{"compound": "Zn and Hf co-doped wurtzite AlN (8.33% and 8.33% of cation sites, respectively)", "system": "(0001)-oriented film at +3% epitaxial strain, biaxial, one Al40Zn4Hf4N48 special quasirandom structure, uniform switching through the hexagonal layered (h-BN-type) phase", "method": "r2SCAN+rVV10", "transition-state cell volume normalised by the number of cation sites [Å^3]": 20.04, "c/a (TS)": 1.340, "calculated energy band gap (at the transition state) [eV]": 2.62}
{"compound": "(OH + H)/Si0.5Ge0.5(100) (Si–OH and Ge–H on each dimer, alternate sides of the row)", "system": "F atom (bonded to Si of the surface; F-surface Si 1.61 Å; one of 2 alike) of reacted ClF3 (split into Cl (on Si) and 3 × F (on Si)), at a coverage of 0.82/nm²", "method": "r2SCAN ΔSCF on r2SCAN+rVV10 geometries", "remark": "not checked against measurements; one random arrangement of the alloy; other products may be lower", "F 1s CLS relative to gas-phase ClF3 (F bonded to Cl, averaged over 3 atoms) [eV]": -3.69, "initial-state contribution to the F 1s core-level shift relative to F bonded to Cl in gaseous ClF3, a mean over 3 such atoms [eV]": -2.03, "fluorine 1s shift, final-state (screening) part, relative to F bonded to Cl in gaseous ClF3, averaged over 3 such atoms [eV]": -1.66}
{"compound": "aqueous conversion of [WO2(C6H4NO2)(OH)2]⁻ (distorted octahedral, singlet, ligand bound by 1 carboxyl O and 1 ring N) to [WO3(C6H4NO2)]⁻ (trigonal bipyramidal, singlet, ligand bound by 1 carboxyl O and 1 ring N)", "system": "balanced by liquid water; ligand, in any protonation state: picolinate", "method": "PBE0-D3(BJ)/SMD//B3LYP-D4 with no outer waters", "remark": "not checked against measurements", "ΔG°(25 °C) [kJ mol⁻¹]": 5.8}
{"compound": "F/Rh(100) with 13.9 F atoms nm⁻² adsorbed on the originally clean surface", "system": "removal of one surface atom as RhF3(g), cell area 1.15 nm²", "method": "rev-vdW-DF2//r2SCAN+rVV10", "remark": "not checked against measurements; an upper bound", "removal energy of the most easily removed site found, with surface species providing any ligands [eV]": 3.16}
{"compound": "amorphous gallium-zinc oxide (5:1 Ga:Zn)", "system": "O atom (bonded to 2 Ga and 1 Zn at 1.84 to 1.97 Å), quenched, defect-free, sample ID 5", "method": "LAK on r2SCAN geometries", "remark": "such values missed their lab check; a learned potential made the glass", "¹⁷O quadrupole coupling constant (C_Q) [MHz]": 5.19}
{"compound": "o-ZrO2 (Pca2₁, polar)", "system": "film orientation (101), biaxial strain -1%, switching mode uniform, path via tetragonal", "method": "HSE06 on r2SCAN+rVV10 geometries", "calculated energy band gap (at the transition state) [eV]": 5.92}
{"compound": "aqueous Si-Si bond cleavage of Si(OH)F-Si by water with NH3 assisting, ten-atom silicon cage capped with H, edge site, as on the (100) face (cluster model)", "system": "with 3 extra explicit water molecules and 1 M etchant, via an associative route", "method": "PBE0-D3(BJ)/SMD//B3LYP-D4", "remark": "this method missed its lab check", "Gibbs free energy barrier at 25 °C (largest rise from the reactants or any preceding minimum) [kJ mol⁻¹]": 51.2, "log10 k (Eyring, per bond, k in s⁻¹, 25 °C, 1 M etchant)": 3.8}
{"compound": "reaction of adsorbed MoCl5 with adsorbed SiI3 to adsorbed MoCl4 and adsorbed SiClI3 on Mo/Si-terminated tetragonal MoSi2(110)", "method": "harmonic transition-state theory on r2SCAN+rVV10//rev-vdW-DF2", "remark": "the same calculation in rev-vdW-DF2 missed its lab check on barriers", "lg(k_f/s⁻¹) at 200 °C, site-normalised, unit coverages": 1.4, "lg(k_f/s⁻¹) at 300 °C, site-normalised, unit coverages": 3.4, "lg(k_f/s⁻¹) at 400 °C, site-normalised, unit coverages": 4.9, "common logarithm of the rate constant of the back reaction in s⁻¹ per site, at 300 °C and unit coverages": 2.9}
{"compound": "otherwise hydrogen-terminated Si(001)-2×1 surface", "system": "reaction Ga(CH3)2* + H* → GaCH3* + CH4(g) (elimination from an adsorbed fragment; the group's CH3 leaves with the other site's H, and its Ga atom bonds to that site) at neighbouring atoms of two dimers in one row (Si-Ga(CH3)2 and Si-H), simulation cell of area 2.36 nm²", "method": "rev-vdW-DF2//r2SCAN+rVV10", "remark": "not checked against measurements", "energy barrier [eV]": 1.75, "reverse barrier from the adsorbed products [eV]": 1.57}
{"compound": "gaseous LaCl3(SMe2)", "system": "name: trichloro(dimethyl sulfide)lanthanum", "method": "binary-encounter-Bethe (BEB) theory on G0W0 levels//ωB97X-D3(BJ)", "remark": "not checked against measurements", "electron-impact total ionization cross section (TICS) at 100 eV [Å²]": 24.7, "electron-impact total ionization cross section (TICS) at 200 eV [Å²]": 18.9, "electron-impact total ionization cross section (TICS) at 500 eV [Å²]": 10.7, "electron-impact total ionization cross section (TICS) at 1000 eV [Å²]": 6.42}
{"compound": "hexagonal La2O3", "space_group": "P-3m1", "system": "F on O's site next to Zr on La's site, charge +1, spin 1/2, on the O site with 6 La at a mean 2.73 Å, about C1 symmetry, nucleus: O with 1 Zr at 2.14 Å and 3 La at 2.31 to 2.37 Å, 2.14 Å from the atom with the most spin", "method": "r2SCAN on HSE06 geometries", "remark": "in a test radical the isotropic part was over 25% off the all-electron value", "isotropic ¹⁷O hyperfine constant A_iso [MHz]": -9.11, "¹⁷O dipolar hyperfine coupling T (A∥ = a_iso + 2T) [MHz]": -6.29}
{"compound": "amorphous indium-zinc oxide (1:2 In:Zn)", "system": "O atom (bonded to 4 Zn; 3.05 Å from the defect) at an O vacancy (charge 0; the missing O was bonded to 2 In and 2 Zn; nearest metals In at 1.8 Å, Zn at 1.8 Å, Zn at 2.5 Å, In at 2.7 Å and Zn at 3.1 Å)", "method": "HSE06 on r2SCAN geometries", "remark": "such values missed their lab check; a learned potential made the glass", "¹⁷O quadrupole coupling constant (C_Q) [MHz]": -3.91}
{"compound": "amorphous indium-gallium oxide (1:5 In:Ga)", "system": "O atom (bonded to 2 In and 1 Ga at 1.81 to 2.15 Å), quenched, defect-free, sample ID 5", "method": "r2SCAN with semicore states", "remark": "such values missed their lab check; a learned potential made the glass; the sign means little, as η is near 1", "¹⁷O quadrupole coupling constant (C_Q) [MHz]": 3.86}
{"compound": "Cl/Co(0001) with 19.0 Cl atoms nm⁻² adsorbed on the originally clean surface", "system": "cell area 0.63 nm²", "method": "rev-vdW-DF2//r2SCAN+rVV10", "remark": "a lower structure may exist; a rebuilt layer, which a real surface needn't reach; r2SCAN+rVV10 missed its lab check on level shifts", "Φ [eV]": 6.08, "ΔWF vs. unmodified surface [eV]": 0.85}
{"compound": "gas-phase abstraction Ti(N(CH3)2)2Cl2 + CH3 → Ti(N(CH3)2)2Cl + CH3Cl", "method": "PW6B95-D3(BJ)//ωB97X-D3(BJ)", "remark": "the same calculation in ωB97M-V missed its lab check on activation energies; the saddle lies below the separated products", "activation enthalpy at 298 K relative to the separated reactants on the doublet surface [kJ mol⁻¹]": 67.1}
{"compound": "cubic BN (F-43m) with O at 1.56% of the N positions and a dopant density of 1.3 × 10²¹ /cm³", "system": "periodically repeated neutral dopants, lattice constants fixed at the undoped r2SCAN values, no SOC", "method": "HSE06 on r2SCAN geometries", "remark": "this method missed its lab check; the mass is rough, as the band is strongly mixed", "electron conductivity effective mass [m_0]": 0.412, "unscreened plasma frequency [eV]": 2.11}
{"compound": "amorphous indium-gallium oxide (1:1 In:Ga)", "system": "O atom (neighbours Ga at 1.87 Å (which has 5 O), In at 2.09 Å (5 O), In at 2.12 Å (5 O); 2.28 Å from the defect) at an O vacancy (charge +2; the missing O was bonded to 2 In and 2 Ga; nearest metals Ga at 2.0 Å, Ga at 2.1 Å, In at 2.4 Å, In at 2.5 Å and Ga at 3.2 Å)", "method": "r2SCAN ΔSCF", "remark": "not checked against measurements; a learned potential made the glass; without the cell's charged background, about 0.2 eV higher per unit of positive charge", "O 1s core-level binding energy shift relative to the O average in the defect-free film [eV]": -0.16}
{"compound": "short-circuited CoAl/KNbO3/CoAl (001) heterostructure with Co-terminated CoAl and with KNbO3 in the tetragonal P4mm phase", "system": "16 cation planes thick, ending in NbO2 below and KO above, CsCl-type CoAl strained to fit the film, abrupt single-domain model, polarized toward the top interface, reached by spontaneous reversal from the opposite polarity, planes counted from the interface that the polarization points away from", "method": "r2SCAN+rVV10", "remark": "not checked against measurements", "local density of states at the Fermi energy in cation plane 7 [per eV per cation]": 0.00024, "local density of states at the Fermi energy in cation plane 8 [per eV per cation]": 4.6e-06, "local density of states at the Fermi energy in cation plane 9 [per eV per cation]": 0.00016, "local density of states at the Fermi energy in cation plane 10 [per eV per cation]": 6.6e-06, "local density of states at the Fermi energy in cation plane 11 [per eV per cation]": 0.00072, "local density of states at the Fermi energy in cation plane 12 [per eV per cation]": 4.3e-05}
{"compound": "P on Si's site with added H near the interface of pseudomorphic Si0.5Ge0.5 on Si(001)", "system": "3.4 Å from interface 1 on the Si side", "method": "HISS", "remark": "one site in one model; not checked against measurements", "binding energy E_b referenced to an isolated H atom, positive for a bound state, with the defect charge unchanged at +1 [eV]": 0.58}
{"compound": "amorphous HfOF2 model", "system": "ligand transfer F* + HCl → Cl* + HF, which hands Cl to a top Hf atom (originally bonded to 6 F), cell area 1.39 nm²", "method": "r2SCAN+rVV10", "remark": "one site of one small amorphous model", "chlorine-hafnium distance in the transition-state geometry, for the bond that forms [Å]": 2.64, "hydrogen-fluorine distance in the transition-state geometry, for the bond that forms [Å]": 1.25, "interatomic H-Cl distance in the activated complex (bond cleaved by the reaction) [Å]": 1.47, "interatomic F-Hf distance in the activated complex (bond cleaved by the reaction) [Å]": 2.05, "lower bound on ν‡, the imaginary frequency at the saddle point [cm-1]": 330}
{"compound": "nitrogen in-diffusion at Mo(111)", "system": "adsorbed nitrogen at 9.7 atoms per nm² (5 per cell), only the most loosely bound atom leaving the adlayer, from its most favorable surface site to its most favorable site at most 2.15 Å below the surface", "method": "r2SCAN+rVV10 on rescaled rev-vdW-DF2 geometries", "remark": "not checked against measurements; the layer reconstructs the surface, and other reconstructions may be lower; a whole plane shifted sideways, so it may depend on the slab's size; the saddle leads to a state with another adatom moved", "overall activation energy (no ZPE) [eV]": 2.20}
{"compound": "fourth transition state in the aqueous cleavage of the Ti-N bond of Ti(OOH)(OH)2-NHTi(OH)3 (a cluster model of titanium nitride in peroxide) by H2O2 (keeping its O-O bond)", "system": "3 further explicit waters, etchant at 1 mol/L, a path on which the metal first binds the new group; at this point: Ti-N breaks", "method": "B3LYP-D4/C-PCM", "remark": "the vibrations don't confirm a saddle", "interatomic distance r(Ti-N) for the bond to the departing group [Å]": 3.243, "imaginary-mode frequency ν_i (magnitude) [cm-1]": 21}
{"compound": "fourth transition state in the aqueous cleavage of the Si-O bond of Si(NH2)2(OH)-OSiH3 (a cluster model of silicon oxynitride) by HF with HCl", "system": "3 further explicit waters, etchant at 1 mol/L, its parts already together, associative path; at this point: Si-O forms", "method": "ωB97M-V/SMD//B3LYP-D4", "Wiberg bond index of the Si–O bond to the leaving group": 0.67, "central Si atomic charge (IAO) [e]": 1.89, "IAO charge on the leaving O [e]": -1.02, "Wiberg bond index of the forming Si–O bond": 0.07}
{"compound": "W", "space_group": "#223", "system": "helium in an interstitial position, additional low-lying site, He in 4-fold W coordination, offset by 1.79 Å from the nearest unrelaxed W position", "method": "r2SCAN", "energy quantum of the softest of the three localised helium vibrations with the host held fixed [meV]": 56, "ħω_2 of He in the frozen host (ω_1 ≤ ω_2 ≤ ω_3) [meV]": 56, "highest vibrational mode energy ħω of He (host atoms fixed) [meV]": 68}
{"compound": "InGaZnO4", "space_group": "P2/m", "system": "Mg on Zn's site next to a vacancy of In, with its cations ordered, on the In site with 6 O neighbours at a mean 2.19 Å, net spin 2 μB at charge -1 and 1 μB at charge -2", "method": "DD-r2SCAN", "remark": "the same atoms are lower as another defect; such values missed their lab check", "emission FWHM at 0 K for electron capture in charge state -1 [eV]": 0.52, "full width at half maximum of the emission band at 0 K for hole capture at charge -2 [eV]": 0.48}
{"compound": "amorphous In-Ga-Zn oxide (In:Ga:Zn = 1:1:2)", "system": "In atom (neighbours O at 2.04, 2.06, 2.06 and 2.11 Å; nearest metal Zn at 2.91 Å; 5.27 Å from the defect) at an O vacancy with one H 4.3 Å away (charge 0; as H on metal; the missing O was bonded to 2 In and 2 Zn; the metals nearest to the vacant site are Zn at 1.9 Å, In at 2.1 Å, Zn at 2.2 Å, Zn at 2.6 Å and Zn at 3.2 Å)", "method": "HSE06 on r2SCAN geometries", "remark": "not checked against measurements; a learned potential made the glass; it may ionize in a larger cell; this method's Ga and In couplings were 30 to 70% too small in two measured radicals; the isotropic part lacks core polarization; this form is never the stable one in HSE06", "a_iso(¹¹⁵In) [MHz]": 75.3, "smallest-magnitude principal value of the ¹¹⁵In hyperfine tensor [MHz]": 74.0, "intermediate-magnitude principal value of the ¹¹⁵In hyperfine tensor [MHz]": 74.5, "principal ¹¹⁵In hyperfine coupling constant of greatest magnitude [MHz]": 77.4}
{"compound": "bond-breaking step CHCHC* → CHC* + CH* on the Al/Cu-terminated (101) slab of θ-CuAl2", "method": "rev-vdW-DF2", "remark": "not checked against measurements", "reaction energy at infinite separation of the adsorbed species [eV]": 0.99}
{"compound": "formation of Ni(CH2CHCH2)(N(CH3)2) and SiH3CH2CHCH2 from Ni(CH2CHCH2)2 and SiH3N(CH3)2 by gas-phase ligand exchange", "method": "ωB97M-V//ωB97X-D3(BJ)", "remark": "not checked against measurements", "TS enthalpy at 298 K relative to separated reactants (singlet pathway, step 1 of 2) [kJ mol⁻¹]": 116.8}
{"compound": "the gas-phase protolysis SnCl4 + CH3C(O)OH → Sn(CH3C(O)O)Cl3 + HCl", "method": "transition-state theory with Eckart tunneling on ωB97M-V//ωB97X-D3(BJ)", "remark": "this method missed its lab check on rates", "log₁₀ reaction probability per collision (100 °C, high-pressure limit)": -10.6, "log₁₀ reaction probability per collision (200 °C, high-pressure limit)": -9.5, "log₁₀ reaction probability per collision (300 °C, high-pressure limit)": -8.7, "log₁₀ reaction probability per collision (400 °C, high-pressure limit)": -8.1}
{"compound": "gas-phase dissociative ionization e⁻ + SiF2(OtBu) → SiF(OtBu)⁺ + F + 2 e⁻", "method": "CCSD(T)//ωB97X-D3(BJ)", "remark": "not checked against measurements", "thermochemical reaction threshold ΔE(0 K) [eV]": 13.64}
{"compound": "β-Si3N4(0001) with 6.0 NH2 and 6.0 NH per nm²", "system": "reaction N-SiI3* + NH3 → N-SiI2(NH2)* + HI (co-reactant's ligand exchange; following N-H* + SiI4 → N-SiI3* + HI; the grafted Si is bonded to one NH of the surface), 1.50 nm² cell", "method": "transition-state theory on HSE06-D3(BJ)//r2SCAN+rVV10", "remark": "r2SCAN+rVV10 missed its lab check on barriers; this method's largest rise lies between other states", "log_10 k(100 °C) for barrier crossing by the adsorbed reactant (k in s⁻¹)": 6.1, "log_10 k(200 °C) for barrier crossing by the adsorbed reactant (k in s⁻¹)": 7.5, "log_10 k(300 °C) for barrier crossing by the adsorbed reactant (k in s⁻¹)": 8.5, "log_10 k(400 °C) for barrier crossing by the adsorbed reactant (k in s⁻¹)": 9.1}
{"compound": "GaMe3 adsorbed on α-cristobalite SiO2(101) with 4.9 OCH3 per nm²", "system": "coverage 0.61 per nm², reacted: split into GaC2H6 (on O) and C2H6 (with CH3 from the surface, unbound), 1 Ga-C bond opened", "method": "RPBE-D3//r2SCAN+rVV10", "remark": "not checked against measurements; other products may be lower", "reactive chemisorption energy, gas-phase reference (negative = exothermic) [eV]": -2.12}